Calculated properties

Crystal	Symmetry	Method	ΔHf [eV atom⁻¹]
triclinic NiPd15BeBi7	P1	r2SCAN	-0.2
LiB2N2	Cm	r2SCAN+rVV10	-1.1